## amorphous SiO2 surface with 4.1 OH groups per nm², loss peak (mostly the Si-O stretch of OH bonded to Si) in the infrared difference spectrum (after less before, reacting groups only, field normal to the surface, 20 cm-1 line width) of the step O-SiHCl2* + H2O → O-SiHCl(OH)* + HCl (earlier: SiHCl3 binds at O-H and loses Cl as HCl), 1.5 nm² surface cell
r2SCAN+rVV10 results
remark: not checked against measurements; one small patch, and a learned potential made the glass; the product may have lower forms
loss of infrared intensity per cell, expressed as that of a single line of equal height: 96 km/mol

## β-Si3N4(0001) with 6.0 NH2/nm² and 6.0 NH/nm², loss peak (mostly the bend of NH bonded to two Si) in the infrared difference spectrum (after less before, reacting groups only, field normal to the surface, 20 cm-1 line width) of the step N-H* + SiMe2(NMe2)2 → N-SiMe2(NMe2)* + HNMe2, 1.5 nm² surface cell
r2SCAN+rVV10 results
remark: not checked against measurements; the product may have lower forms
loss of infrared intensity per cell, expressed as that of a single line of equal height: 9.1 km/mol

## hydroxylated monoclinic HfO2(-111), with 2.3 terminal OH and 2.3 bridging OH per nm², loss peak (mostly the O-H stretch of hydrogen-bonded OH bonded to two Hf) in the infrared difference spectrum (after less before, reacting groups only, field normal to the surface, 20 cm-1 line width) of the step OH* + CF3COOH → O2CCF3* + H2O, 1.3 nm² cell
r2SCAN+rVV10 results
remark: not checked against measurements; the product may have lower forms
loss of infrared intensity per cell, expressed as that of a single line of equal height: 38 km/mol

## otherwise H-passivated (110) surface of Si, loss peak (mostly the Si-H stretch of SiH bonded to three Si) in the infrared difference spectrum (after less before, reacting groups only, field normal to the surface, 20 cm-1 line width) of the step AsH3(g) → AsH2* + H* (at two bonded surface atoms (bare Si and bare Si)), 1.3 nm² surface cell
r2SCAN+rVV10 results
remark: not checked against measurements; this method's intensities are noisy on Si and Ge, and weak ones by twofold or more; the product may have lower forms
loss of infrared intensity per cell, expressed as that of a single line of equal height: 15 km/mol

## hydroxylated α-Al2O3(0001) (15.3 bridging OH/nm²), loss peak (mostly the O-H stretch of OH bonded to two Al; the higher in wavenumber of 2 such) in the infrared difference spectrum (after less before, reacting groups only, field normal to the surface, 20 cm-1 line width) of the step O-H* + SiMe2(NMe2)2 → O-SiMe2(NMe2)* + HNMe2, 1.4 nm² surface cell
r2SCAN+rVV10 results
remark: not checked against measurements; the product may have lower forms
loss of infrared intensity per cell, expressed as that of a single line of equal height: 24 km/mol